Simulation summary

Calculations on rhombohedral Ni3Mg5O8 (No. 166) with r2SCAN+U yield a rms displacement at 298 K (Mg, c) of 0.064 Å, a rms displacement at 298 K (Mg, perpendicular to c) of 0.063 Å, a rms displacement at 298 K (Ni, c) of 0.058 Å, a rms displacement at 298 K (Ni, perpendicular to c) of 0.059 Å, a rms displacement at 298 K (O, c) of 0.064 Å and a rms displacement at 298 K (O, perpendicular to c) of 0.064 Å.

Calculations on trigonal RuMgK2H6 (No. 164) with r2SCAN yield a rms displacement at 298 K (K, c) of 0.173 Å, a rms displacement at 298 K (K, perpendicular to c) of 0.140 Å, a rms displacement at 298 K (Mg, c) of 0.095 Å, a rms displacement at 298 K (Mg, perpendicular to c) of 0.131 Å, a rms displacement at 298 K (Ru, c) of 0.091 Å and a rms displacement at 298 K (Ru, perpendicular to c) of 0.111 Å.